amorphous InGaZnO4, Zn atom (bonded to 5 O; 3.58 Å from the defect) at interstitial H (charge +1; as a hydroxyl; nearest metals Zn at 2.5 Å, In at 2.6 Å, Ga at 3.0 Å, In at 3.0 Å and In at 3.2 Å); LAK on r²SCAN geometries (remark: such values missed their lab check; a learned potential made the glass; includes a lasting rearrangement of the glass); quadrupole coupling C_Q of ⁶⁷Zn: 22.3 MHz